DFT results

Co3Pd2 (P-6m2) was studied in DFT-r2SCAN, where its lattice constant a equals 2.644 Å and its c-axis length equals 20.95 Å.
Within r²SCAN+D3(BJ), P substituting for Se (site 1 of 3) in HfZrSe3Te (P-3m1) (1 in 18) is found to have a lattice constant a of 3.811 Å, a c-axis length of 25.05 Å, an average distance from the dopant site to its 3 nearest neighbors of 2.536 Å and a ΔV_atom/V_atom of -1.653 %.
SnAlNi (F-43m) was studied in DFT-r2SCAN, where its lattice constant a equals 5.893 Å.
Within DFT-r2SCAN, a Ga atom occupying a Sn lattice site (Ga_Sn) (site 2 of 4) in Sn7Ru2La3 (P2/m) (substituted fraction x = 1/14) is found to have a lattice constant a of 4.694 Å, a unit cell dimension b of 4.713 Å, a c-axis length of 14.11 Å, a mean nearest-neighbor distance d_NN of the dopant site of 2.412 Å and a ΔV_atom/V_atom of -1.132 %.
Within DFT-r2SCAN, a Pb atom occupying an Al lattice site (Pb_Al) (6-fold site) in Al7Ag2Y3 (C2/m) (substituted fraction x = 1/21) is found to have a lattice constant a of 9.620 Å, a unit cell dimension b of 5.553 Å, a c-axis length of 9.392 Å, an average distance from the dopant site to its 6 nearest neighbors of 2.871 Å and a ΔV_atom/V_atom of 1.517 %.
Y4OsBr4 (C2/c) was studied in DFT-r2SCAN, where its lattice constant a equals 12.65 Å, its unit cell dimension b equals 12.49 Å and its c-axis length equals 6.596 Å.
Within DFT-r2SCAN, a Cl atom occupying an O lattice site (Cl_O) in VTiO3 (R-3) (substituted fraction x = 1/24) is found to have a lattice constant a of 5.093 Å, a c-axis length of 14.16 Å, an average distance from the dopant site to its 4 nearest neighbors of 2.324 Å and a ΔV_atom/V_atom of 2.882 %.
Sn2Sc2Mg (P4/mbm) was studied in DFT-r2SCAN, where its lattice constant a equals 7.446 Å, its c-axis length equals 4.204 Å, its crystallographic density D_x equals 5.011 g/cm³, its nearest-neighbor distance averaged over all atoms equals 2.876 Å and its shortest interatomic distance equals 2.808 Å.
ordered In0.25Ga0.75Se0.75S0.25 (Pm) was studied in HSE06+D3, where its lattice constant a equals 6.557 Å, its unit cell dimension b equals 3.781 Å, its c-axis length equals 16.46 Å, its crystallographic density D_x equals 4.825 g/cm³, its nearest-neighbor distance averaged over all atoms equals 2.432 Å and its conventional unit cell angle β equals 90.12 deg.
N substituting for O (site 1 of 4) in Ba2Ta5O9 (P4/mmm) (1 in 18) was studied in DFT-r2SCAN, where its lattice constant a equals 4.170 Å, its c-axis length equals 12.25 Å, its average distance from the dopant site to its 4 nearest neighbors equals 2.056 Å and its ΔV_atom/V_atom equals -0.019 %.
Within DFT-r2SCAN, ordered In0.6Al0.4P0.6As0.4 (Imm2) is found to have a lattice constant a of 4.098 Å, a unit cell dimension b of 4.109 Å and a c-axis length of 29.08 Å.
Within DFT-HSE06, Ti substituting for Al (site 2 of 3) in Al4CO4 (Cmc21) (1 in 24) is found to have a lattice constant a of 5.753 Å, a unit cell dimension b of 8.602 Å, a c-axis length of 9.150 Å, an average distance from the dopant site to its 4 nearest neighbors of 1.978 Å and a ΔV_atom/V_atom of 1.530 %.
A Zn atom occupying an In lattice site (Zn_In) in InAg3Au (R3m) (substituted fraction x = 1/7) was studied in DFT-r2SCAN, where its lattice constant a equals 2.993 Å, its c-axis length equals 35.32 Å, its average distance from the dopant site to its 12 nearest neighbors equals 2.942 Å and its ΔV_atom/V_atom equals -1.768 %.
Within DFT-r2SCAN, a Li atom occupying a Cu lattice site (Li_Cu) in auricupride (Cu3Au) (substituted fraction x = 1/24) is found to have a lattice constant a of 3.737 Å, an average distance from the dopant site to its 12 nearest neighbors of 2.654 Å and a ΔV_atom/V_atom of 0.064 %.
Within DFT-r2SCAN, Ti3RuPd4 (P4/mmm) is found to have a lattice constant a of 3.181 Å and a c-axis length of 11.88 Å.
Within DFT-r2SCAN, a Sb atom occupying a Bi lattice site (Sb_Bi) in Mn2InBiO6 (R3) (substituted fraction x = 1/4) is found to have a lattice constant a of 5.416 Å, a c-axis length of 14.20 Å, an average distance from the dopant site to its 6 nearest neighbors of 2.033 Å and a ΔV_atom/V_atom of 2.337 %.